Simulation summary

crystal & space group & case & functional & surface energy γ [J m⁻²] \\
\hline
YB$_{12}$ (331) & #225 & - & r2SCAN & 2.8 \\
NbCrO$_4$ (010) & #12 & - & r²SCAN+U & 1.1 \\
Be$_2$CdTe$_3$ (310) & #36 & - & r²SCAN+rVV10 & 0.4 \\
Sc5SiTe5 & C2/m & (20-1) surface & r²SCAN+rVV10 & 0.7 \\